First-principles data

- TiMo₇ [C2/m, monoclinic]: GGA-PBEsol density of states within about 0.2 eV of the Fermi level 0.505 states/eV per atom
- SrMnSO₂ [P4/mmm, tetragonal]: PET-OMat-S (machine-learned potential) (remark: not the ground state) lowest optical phonon at the zone centre (negative if imaginary) -133.0 cm⁻¹